Computed values

Q: What does LAK on r²SCAN geometries give for an In atom (with a share of the trapped electrons; neighbours O at 2.23, 2.36 and 2.37 Å; nearest metal Ga at 3.01 Å; 3.85 Å from the defect) at interstitial H (charge -1; as a hydroxyl; nearest metals Ga at 2.4 Å, Ga at 2.5 Å, Ga at 2.5 Å, Ga at 2.7 Å and In at 3.3 Å) in amorphous InGaZnO_x (In/Ga/Zn molar ratio 1/3/2) (remark: such values missed their lab check, which had only other elements; a learned potential made the glass; it may ionize in a larger cell; metals trap two of the electrons, and in HSE06 such forms are almost never as stable as charge +1)?
A: The ¹¹⁵In quadrupole coupling C_Q (eQV_zz/h) is 244 MHz and the asymmetry η_Q of the quadrupole coupling tensor is 0.79.

Q: What does r2SCAN meta-GGA give for Sn at an Ti site in a-Ti42C17N41 (mean over sites) (remark: a learned potential made the glass)?
A: The electrons lost by Sn according to Bader charge analysis is 1.67 e, the Bader atomic volume of Sn is 13.4 Å^3, the magnetic moment on Sn is 0.0 μB and the minimum interatomic distance to Sn is 2.07 Å.

Task: estimate the DFT (PBEsol) result for Al-substituted polar orthorhombic HfO2 with Al on 6.25% of cation sites and 1.56% of the O sites vacant to compensate it ((001) film at -1% biaxial strain, one quasi-random Hf30Al2O63 cell) (remark: not checked against measurements).
Answer: mean static dielectric constant at fixed strain 23.2, ε_⊥ (static, normal to the film plane, fixed strain) 26.3, direction-averaged optical permittivity 5.04, ε_a at fixed strain (static, long axis) 19.9, κ along b (static, fixed strain) 23.5 and static k value along the polar c axis at fixed strain 26.3

Task: estimate the transition-state theory on HSE06-D3(BJ)//r²SCAN+rVV10 result for the reaction MoF6 → MoF5* + F* at a full inhibitor layer of acetic acid (bound by AcOH + OH* → C2H3O2* + H2O; 5.4 per nm²), less one molecule per cell, on amorphous Al2O3 with 7.2 OH per nm² (1.11 nm² cell, gas at 10 Pa) (remark: not checked against measurements; one patch of a glass that a learned potential made; the reference layer relaxed to a lower form; the slab has a lower form; with estimated vibrations).
Answer: log10 k_fwd (k_fwd in s⁻¹, adsorbed reactant) at 400 °C -2.2